Simulation summary

Formula & Space group & System & Method & Remark & Result & measured \\
\hline
ZrNb$_{3}$N$_{4}$ & R$\bar{3}$m & 2 GPa & SCAN & doubtful & density of states N(E) averaged over approximately E$_{F}$ ± 0.2 eV 0.440 states/eV per atom & - \\
ScTaNb2Mn2 & Imm2 & - & revPBE & - & mean atomic volume 17 A^3/atom & - \\
CdMoCl$_{6}$ & R$\bar{3}$m & - & PBE & - & calculated E$_{g}$ 0.0 eV & - \\
Al$_{3}$B$_{2}$P$_{2}$As$_{3}$ & R3m & -1% isotropic strain within the (11$\bar{2}$0) plane & PBE & - & c 46.10 Å; ρ 3.513 g/cm³; average nearest-neighbor distance 2.184 Å; shortest As–neighbor distance in the first coordination shell 2.077 Å; longest As bond length in the first coordination shell 2.465 Å; strain perpendicular to the (11$\bar{2}$0) plane 0.570 % & - \\
ordered Si$_{0.5}$Sn$_{0.5}$ & Fm$\bar{3}$m & - & PET-OMAD-S (machine-learned potential) & - & Debye temperature from elastic constants 269.7 K & - \\
Mo$_{3}$Fe$_{3}$N & Fd$\bar{3}$m & - & PBE & not the ground state; doubtful: the run may have ended in a false, metastable or unconverged electronic or spin state & spin polarization near the Fermi level 1.93 %; highest spin magnetic moment among all atomic sites 1.332 μB & - \\
ordered SnS$_{0.75}$Se$_{0.25}$ & - & nanosheet & HSE06@PBE & - & calculated lowest direct bandgap 1.389 eV & - \\
Ba2ZrTiO6 & P4/mmm & +1.2% biaxial strain in the (001) plane & PBE & - & hole effective mass (harmonic mean over directions) 1.223 m₀ & - \\
Bi$_{2}$ScAlO$_{6}$ & P4/mmm & - & MACE-MPA-0 (machine-learned potential) & - & lowest optical-branch frequency at the BZ center (negative for an imaginary mode) -212.0 1/cm & - \\
Mn$_{6}$AuAlC$_{2}$ & P4/mmm & - & PBE & - & ΔH$_{f}$ -0.1 eV per atom & - \\
MgSiO$_{3}$ & R32 & - & PBE+D3(BJ) & doubtful: it includes the strain energy of another functional's geometry & ΔH$_{f}$ -2.7 eV per atom & MgSiO3 (α1): formation enthalpy -1548.9 kJ/mol (298 K) \\
PtNi2PdGe2Si2 & Pm & - & PET-OMat-S (machine-learned potential) & - & Voigt–Reuss–Hill shear modulus 55.59 GPa; isotropic Young's modulus in the Voigt–Reuss–Hill (VRH) scheme 147.6 GPa; Poisson's ratio (Voigt–Reuss–Hill average) 0.328; polycrystalline P-wave velocity 4.936 km s⁻¹; polycrystalline transverse sound velocity 2.498 km s⁻¹; Debye temperature from elastic constants 342.3 K & - \\
Pd$_{6}$GeSi$_{2}$ & P$\bar{6}$ & - & PET-MAD-S 1.6 (machine-learned potential) & - & ΔH$_{f}$ -0.6 eV per atom & - \\
AlPO$_{4}$ tridymite & P6$_{3}$mc & (0001) biaxial strain, ε$_{∥}$ = +2.4%, ε$_{⊥}$ = 0 & PBE & doubtful & hole effective mass (harmonic mean over directions) 1.855 m₀; strain energy 16.31 meV/atom & - \\
InGa3Al2N6 & P3m1 & - & PET-OMAD-S (machine-learned potential) & - & Voigt–Reuss–Hill shear modulus 90.03 GPa; isotropic Young's modulus in the Voigt–Reuss–Hill (VRH) scheme 230.2 GPa; second-order elastic constant C$_{11}$ 312.5 GPa; second-order elastic constant C$_{12}$ 109.8 GPa; second-order elastic constant C$_{13}$ 86.39 GPa; second-order elastic constant C$_{33}$ 368.4 GPa & - \\
zinc-blende BP & F-43m & +2.25% biaxial strain in the (001) plane, other dimensions held & PBEsol & - & strain energy 14.78 meV/atom; average of the two in-plane principal stresses (tension taken as positive) 8.514 GPa & - \\